With GGA-PBEsol, we obtain for CoPt2Ge4 (C2/m, #12) a lowest zone-centre optic mode frequency (negative when imaginary) of 79.17 cm^-1.

With GGA-PBEsol, we obtain for the (11-20) facet of Ru3PtAl4 (R-3m, #166) (4.2 Å thick film) a workfunction of 4.88 eV.